Q: What does rev-vdW-DF2 give for solid Ga(CH5N)H3 (SMILES of CH5N: CN) (molecular solid, space group: C2/c, formula units per primitive cell: 4) (remark: this method missed its lab check on differences between like compounds; melting and decomposition are ignored; this method overstates metal-organics' vapor pressures, on average over tenfold; this functional's sublimation energies depend on the pseudopotentials)?
A: The decimal logarithm of the saturated vapour pressure in Pa at 0 °C is 0.4, the decimal logarithm of the saturated vapour pressure in Pa at 25 °C is 1.6, the decimal logarithm of the saturated vapour pressure in Pa at 50 °C is 2.6, the decimal logarithm of the saturated vapour pressure in Pa at 100 °C is 4.2 and the equilibrium sublimation temperature at p = 1 Torr is 311 K.

Q: What does RPBE//rev-vdW-DF2 give for hydrogen abstraction from CH3OH* by acac*, yielding CH3O* and Hacac*, on Ir(211) (Hacac: acetylacetone (enol), acac: acetylacetonate)?
A: The activation energy Ea (reference: reactants adsorbed separately) is 0.67 eV.

Q: What does PBE0-D3(BJ)//ωB97X-D3(BJ) give for dissociative electron ionisation of an isolated Ru(C4H6)(CO) molecule into Ru(C4H6)⁺, neutral CO and 2 outgoing electrons (ligand: butadiene) (remark: not checked against measurements)?
A: The thermodynamic energy threshold E_thr at 0 K is 8.73 eV.

Task: estimate the r2SCAN+rVV10 result for the reaction Al-N + H2O → Al-OH + H-N of one molecule with one Al-N bond in amorphous Al3O3N (at one 1.78 Å bond picked as typical, with the attacked Al bonded to 2 O and 2 N, and the leaving N to 4 Al at angles of 94°, 110° and 116° to the bond, in the product) (remark: a learned potential made the glass; other bonds change too; the attacked bond doesn't fully break).
Answer: Bader charge on Al at the site of attack 2.47 e, Bader charge on the leaving N atom -1.99 e, q_Bader(O of the molecule) -1.52 e and net atomic charge of the transferred H from Bader analysis 0.38 e